Calculated properties

| Crystal | Symmetry | Case | Theory | Remark | Result |
|---|---|---|---|---|---|
| CdSnSe2 (cadmium tin selenide) | P-6m2, no. 187 | pressurized to 1.5 GPa | LDA | - | cell volume per atom 29.8 Å^3/atom |
| InGaAlN3 (indium gallium aluminum nitride) | P3m1, no. 156 | - | PBE | - | hole effective mass mh* harmonically averaged over directions 0.527 m_e |
| HfSi2N4 | R3m, no. 160 | (11-20)-plane biaxial strain: -3%, cell clamped out of plane | GLLB-SC | - | computed direct band gap 4.368 eV |
| Nb4TiN5 | I4/mmm | +1% biaxial strain in the (100) plane | r2SCAN | doubtful | DOS within ~0.2 eV of EF 0.428 states/eV per atom |